DFT results

Formula, Symmetry, Theory, Result
NaBa2WO4N, P4mm, r²SCAN, heat of formation -2.32 eV/atom
LuBiCl6, #5, "Meep, on r²SCAN with the gap of HSE06", WGP ER (λ = 193 nm) 42.0 dB; TM transmittance of the wire-grid polarizer at 193 nm 29 %